Computed values

[r2SCAN on r2SCAN+rVV10 geometries] pristine platinum (111) substrate, surface Pt atom (bonded to 9 Pt, and to C of the adsorbate; 0.2 Å above the adsorbate-free surface's top heavy atom) beside reacted SiMe3(NHSiMe3) (split into C5H16NSi2 (on Pt) and CH3 (on Pt)), adsorbed at an areal density of 0.94/nm² (remark: other products may be lower): ground-state QTAIM charge of Pt = 0.05 e, Bader charge on Pt in the core-hole state, including the charge of the hole = 0.08 e